Formula  System  Theory  Elevation of Al relative to its starting height at an elapsed time of 12.02 fs [Å]  Elevation of Al relative to its starting height at an elapsed time of 24.18 fs [Å]  Elevation of Al relative to its starting height at an elapsed time of 34.03 fs [Å]  Elevation of Al relative to its starting height at an elapsed time of 44.16 fs [Å]  Elevation of Al relative to its starting height at an elapsed time of 54.9 fs [Å]  Elevation of Al relative to its starting height at an elapsed time of 68.57 fs [Å]
bare Al(111)  recoil ejection of Al from the surface, kick 50° from the outward normal at a random open azimuth to the Al atom, which has 9 Al-Al bonds to the surface and is outermost, 0.83 nm² cell at 0 K, one trajectory after a recoil of 6.658 eV  r2SCAN molecular dynamics  0.53  1.07  1.55  2.04  2.53  3.07